Si(100)-(2×1)-H phase with all dimers doubly occupied as H–Si–Si–H, band of the rock of CH3 bonded to O (4 modes per cell) at the reacting site after the step Si-H* + Si(nPr)(OMe)3 → Si-Si(nPr)(OMe)2* + MeOH, 1.2 nm² surface cell / DFT-PBEsol (remark: not checked against measurements; the product may have lower forms) / infrared intensity (per cell, field normal to the surface) 5.2 km/mol
β-Si3N4(0001) (NH2: 6.0 nm⁻², NH: 6.0 nm⁻²), band of the antisymmetric N-H stretch of NH2 bonded to Hf and Si (mixed with the N-H stretch of weakly hydrogen-bonded NH bonded to two Si; one mode per cell) at the reacting site after the step N-H* + Hf(NEtMe)4 → N-Hf(NEtMe)3* + HNEtMe, 1.5 nm² surface cell / DFT-PBEsol (remark: not checked against measurements; the product may have lower forms; rough, from few k-points) / infrared intensity (per cell, summed over both in-plane directions) 60 km/mol
α-cristobalite SiO2(101) surface with 4.9 single silanol groups per nm², band of the C-C stretch of CH2 bonded to C and Si (mixed with the rock of CH3 bonded to C; C-C stretch of CH3 bonded to C; the lower in wavenumber of 2 such; one mode per cell) at the reacting site after the step O-H* + Si(nPr)(OMe)3 → O-Si(nPr)(OMe)2* + MeOH, 1.6 nm² surface cell / r2SCAN+rVV10 (remark: not checked against measurements; the product may have lower forms) / infrared intensity (per cell, field normal to the surface) 0.1 km/mol
hydroxylated m-HfO2(-111) with 2.3 terminal and 2.3 bridging OH groups per nm², band of the bend of OH bonded to two Hf (the highest in wavenumber of 5 such; one mode per cell) at the reacting site after the step O-H* + HfBr4 → O-HfBr3* + HBr, 1.3 nm² surface cell / r2SCAN+rVV10 (remark: not checked against measurements; the product may have lower forms) / infrared intensity (per cell, field normal to the surface) 0.7 km/mol